* Ag2AuSn intermetallic in P4/mmm, tetragonal, neutral Au vacancy (V_{Au}), 32-atom cell: r2SCAN average nearest-neighbor outward relaxation at the defect site -0.033 Å, max. displacement of host atoms 0.036 Å
* SiSn in C2, monoclinic, neutral Sn vacancy (V_{Sn}) (site 3 of 3), 30-atom cell: r2SCAN average nearest-neighbor outward relaxation at the defect site -0.416 Å, max. displacement of host atoms 0.686 Å
* HfTi3Ge4 in Pmmm, neutral Hf-on-Ti antisite (next to 8 Ge and 4 Ti), 32-atom cell: r2SCAN average nearest-neighbor outward relaxation at the defect site 0.047 Å, max. displacement of host atoms 0.077 Å
* HfFe5 intermetallic in F-43m, cubic, neutral Hf vacancy (V_{Hf}), 24-atom cell: r2SCAN average nearest-neighbor outward relaxation at the defect site 0.004 Å, max. displacement of host atoms 0.078 Å
* Ba3CaSe4 (barium calcium selenide) in P4/mmm, tetragonal, neutral Se vacancy (V_{Se}) (next to 2 Ba and 4 Ca), 32-atom cell: r2SCAN average nearest-neighbor outward relaxation at the defect site 0.038 Å, max. displacement of host atoms 0.181 Å
* MnFe2PtNi12 intermetallic in I4/mmm, tetragonal, neutral Mn on the Ni site (Mn_{Ni}) (next to 4 Fe and 8 Ni), 32-atom cell: r2SCAN average nearest-neighbor outward relaxation at the defect site 0.033 Å, max. displacement of host atoms 0.073 Å
* SrLa2InN (strontium lanthanum indium nitride) in P4/mmm, tetragonal, neutral N vacancy (V_{N}), 30-atom cell: r2SCAN average nearest-neighbor outward relaxation at the defect site 0.131 Å, max. displacement of host atoms 0.206 Å
* Y3RuGa3Ge2 (yttrium ruthenium gallium germanide) in P31m, trigonal, neutral Y vacancy (V_{Y}), 27-atom cell: r2SCAN average nearest-neighbor outward relaxation at the defect site -0.044 Å, max. displacement of host atoms 0.108 Å
* LaPtCu4 intermetallic in F-43m, cubic, neutral Cu vacancy (V_{Cu}), 24-atom cell: r2SCAN average nearest-neighbor outward relaxation at the defect site 0.073 Å, max. displacement of host atoms 0.186 Å
* W3CoB3 in Cmcm, neutral Co vacancy, 42-atom cell: r2SCAN average nearest-neighbor outward relaxation at the defect site -0.022 Å, max. displacement of host atoms 0.055 Å
* Sc4PtZn2Ga intermetallic in R-3m, rhombohedral, neutral Zn on the Pt site (Zn_{Pt}), 32-atom cell: r2SCAN average nearest-neighbor outward relaxation at the defect site 0.030 Å, max. displacement of host atoms 0.052 Å
* PtSSe in P3m1, trigonal, neutral Pt on the Se site (Pt_{Se}) (site 2 of 3), 36-atom cell: r²SCAN+rVV10 average nearest-neighbor outward relaxation at the defect site -0.138 Å, max. displacement of host atoms 0.283 Å
* MoSiC2 in R3m, neutral C-on-Mo antisite, 28-atom cell: r2SCAN average nearest-neighbor outward relaxation at the defect site -0.215 Å, max. displacement of host atoms 0.341 Å
* HfNiAuAl in P-3m1, neutral Al vacancy (next to 6 Ni), 32-atom cell: r2SCAN average nearest-neighbor outward relaxation at the defect site 0.058 Å, max. displacement of host atoms 0.058 Å
* GaAsS3Se in P1, triclinic, neutral Se on the S site (Se_{S}) (site 2 of 3), 36-atom cell: r2SCAN average nearest-neighbor outward relaxation at the defect site 0.043 Å, max. displacement of host atoms 0.076 Å
* KH3Cu2P2O8F2 in C2/m, monoclinic, neutral O vacancy (V_{O}) (site 2 of 3), 36-atom cell: r2SCAN average nearest-neighbor outward relaxation at the defect site -0.168 Å, max. displacement of host atoms 0.210 Å
* Sc5Te2 (scandium telluride) in Cmcm, orthorhombic, neutral Sc vacancy (V_{Sc}) (site 2 of 5), 28-atom cell: r2SCAN average nearest-neighbor outward relaxation at the defect site -0.026 Å, max. displacement of host atoms 0.063 Å
* Ga3Al3N4P2 in P-4m2, neutral N-on-P antisite, 48-atom cell: r2SCAN average nearest-neighbor outward relaxation at the defect site -0.288 Å, max. displacement of host atoms 0.347 Å
* In3Sn intermetallic in P4/mmm, tetragonal, neutral In vacancy (V_{In}) (site 1 of 2), 32-atom cell: r2SCAN average nearest-neighbor outward relaxation at the defect site -0.092 Å, max. displacement of host atoms 0.127 Å
* LaY5Al4 intermetallic in P4/mmm, tetragonal, neutral Y vacancy (V_{Y}) (site 3 of 3), 40-atom cell: r2SCAN average nearest-neighbor outward relaxation at the defect site -0.470 Å, max. displacement of host atoms 0.474 Å
* Zr12AgAl3 intermetallic in P4/mmm, tetragonal, neutral Ag on the Zr site (Ag_{Zr}) (site 2 of 5), 32-atom cell: r2SCAN average nearest-neighbor outward relaxation at the defect site -0.034 Å, max. displacement of host atoms 0.118 Å
* In2Ga5P4As3 in Cm, monoclinic, neutral Ga vacancy (V_{Ga}) (site 4 of 5), 28-atom cell: r2SCAN average nearest-neighbor outward relaxation at the defect site -0.118 Å, max. displacement of host atoms 0.228 Å
* KTlS in P21/m, neutral Tl-on-K antisite, 36-atom cell: HSE06 average nearest-neighbor outward relaxation at the defect site -0.005 Å, max. displacement of host atoms 0.101 Å
* Mo5Cr3N8 (molybdenum chromium nitride) in Pmm2, orthorhombic, neutral Cr vacancy (V_{Cr}) (site 2 of 2), 32-atom cell: r2SCAN average nearest-neighbor outward relaxation at the defect site 0.095 Å, max. displacement of host atoms 0.115 Å